Calculated properties

Rb2NbO3F(100) surface (space group I4mm, no. 107), t_film = 10.0 Å by r²SCAN -> electron affinity 3.0 eV
ordered PtS0.5Se1.5, 2D form by optB88-vdW (remark: doubtful) -> electron affinity 4.8 eV
ordered Rb0.2Na0.8I(010) surface (space group C2/m, no. 12), t_film = 9.3 Å by HSE03 -> electron affinity 2.1 eV
Sr3As2 (space group Immm), (010) surface, 8.9 Å film by r2SCAN+rVV10 -> electron affinity 2.9 eV
Y2OS2(001) surface (space group P21/c, no. 14), t_film = 13.4 Å by HSE06 -> electron affinity 3.1 eV
Ag2GeSSe2 (space group Cmc21), (010) surface, 3.6 Å film by r²SCAN -> electron affinity 3.8 eV
Hf2ZrSnS8 (space group Pm, no. 6), 2D form, 1-layer slab by r2SCAN+rVV10 -> electron affinity 5.6 eV
marcasite-type osmium ditelluride(010) surface, t_film = 6.4 Å by r²SCAN -> electron affinity 4.8 eV
LaAsS (space group Pnma), (010) surface, 7.9 Å film by r²SCAN -> electron affinity 4.3 eV
PtTeCl2 (space group P-1, no. 2), 2D form, 2L by TASK -> electron affinity 5.3 eV
In2AlNP2(010) surface (space group Imm2, no. 44), t_film = 7.9 Å by PBEsol -> electron affinity 4.4 eV
HfSeTe(100) surface (space group F-43m, no. 216), t_film = 9.7 Å by MS-PBEl -> electron affinity 4.8 eV
LaGaSe2(110) surface (space group Pmc21, no. 26), t_film = 10.2 Å by PBEsol -> electron affinity 3.6 eV
InGa2PSb2(010) surface (space group Cm, no. 8), t_film = 6.4 Å by PBEsol -> electron affinity 4.7 eV
ordered CdS0.5Te0.5(11-20) surface (space group R3m, no. 160), t_film = 8.7 Å by LAK -> electron affinity 3.9 eV
Ba2Y2O5(010) surface (space group C2/m, no. 12), t_film = 4.3 Å by r²SCAN -> electron affinity 0.7 eV